According to r2SCAN meta-GGA, intermetallic IrTiCu6 [P4/mmm, No. 123] has a density of states within about 0.2 eV of the Fermi energy of 0.857 states/eV per atom.
At the r2SCAN meta-GGA level, intermetallic Rh3Sn [I4/mmm, No. 139] shows an intrinsic resistivity at 300 K of 54.3 uOhm cm.
At the GGA-PBEsol level, ordered Ga0.6Al0.4As0.2Sb0.8 [Imm2, No. 44] (uniaxial strain ε = -0.75% along [010]) (remark: without LO-TO splitting) shows a highest-frequency Γ mode without LO–TO splitting of 341 cm⁻¹.
According to HSE06 hybrid DFT, intermetallic ZnCu7 [Fm-3m, No. 225] (remark: doubtful: it includes the strain energy of another functional's geometry) has an E_form of -0.03 eV atom⁻¹.
According to DFT-LDA, chalcopyrite CuTlTe2 has a cell volume per atom of 30.4 A^3/atom.
According to HSE06 hybrid DFT, LaPd2Si [R-3m] has a min. optical phonon freq. at Γ (imag. as negative) of 80.54 cm⁻¹.
According to GGA-PBEsol, the yttrium copper sulfide YCuS2 [P3m1, No. 156] (remark: without LO-TO splitting) has a highest-frequency Γ mode without LO–TO splitting of 346 cm⁻¹.
According to GGA-PBEsol, ordered Sr0.5Ca0.5Rh2Sn2 [Cmmm, No. 65] has a density of states within about 0.4 eV of the Fermi energy of 0.448 states/eV per atom, a VRH shear modulus G of 36.55 GPa, a polycrystalline Young's modulus (Hill) of 96.66 GPa, a highest Gamma-point phonon wavenumber of the calculated cell of 233.5 cm⁻¹, a ΔE_mix vs. I4/mmm SrRh2Sn2 and I4/mmm CaRh2Sn2 of 1.297 meV/atom and a Voigt-Reuss-Hill Poisson ratio ν_VRH of 0.322.